DFT results

Calculations on H2O adsorbed on a full inhibitor layer of butanoic acid (bound by nPrCOOH + OH* → C4H7O2* + H2O; 3.4 per nm²) on amorphous SiO2 with 4.1 OH per nm² (1.45 nm² cell) with r2SCAN+rVV10 (remark: one patch of a glass that a learned potential made; the slab has a lower form) yield a change in the cell's dipole moment on adsorption (positive if its positive end points outward) of -0.01 e Å, a zero-point correction to the adsorption energy of 0.10 eV and a harmonic entropy of adsorption (250 °C, 1 bar) of -144 J/(mol K).